DFT results

BEEF-vdW predicts that triclinic Cd1 Cu2 Ga2 S6 Zn1 [P1, no. 1] (under biaxial strain of +2.4% in the (001) plane) has a hole effective mass (harmonic mean over directions) of 0.421 m0.
r2SCAN+rVV10 gives C10H14O4Pt [P-1] (at 3 GPa) a hole effective mass (harmonic mean over directions) of 1.467 m0.
mBEEF gives orthorhombic C1 Cl1 N1 [Pmmn, no. 59] (remark: doubtful) a hole effective mass (harmonic mean over directions) of 4.409 m0.
GLLB-SC predicts that orthorhombic Cd4 S1 Se3 [Pmm2, no. 25] has a hole effective mass (harmonic mean over directions) of 0.311 m0.
r²SCAN predicts that orthorhombic As1 Mg1 Sb1 Si1 [I212121, no. 24] has a hole effective mass (harmonic mean over directions) of 0.214 m0.
r2SCAN+rVV10 predicts that orthorhombic C2H6Cl5TaTe [Cmc21, no. 36] (under 2 GPa) has a hole effective mass (harmonic mean over directions) of 1.376 m0.
r²SCAN gives orthorhombic In2 O4 Sr1 [Ama2, no. 40] (+1.5% biaxial (001) strain at constant perpendicular cell length) a hole effective mass (harmonic mean over directions) of 1.282 m0, a total energy per atom referenced to zero strain of 2.668 meV/atom and an average in-plane normal stress (+ tensile, − compressive) of 1.716 GPa.
LDA predicts that monoclinic Al2 Ba1 F10 Sr1 [C2, no. 5] (remark: doubtful) has a hole effective mass (harmonic mean over directions) of 6.512 m0.